{"formula": "NbW₄", "sg": "C2/m", "xc": "DFT-r2SCAN", "ρλ along the worst axis [×10⁻¹⁶ Ω m²]": 10.1}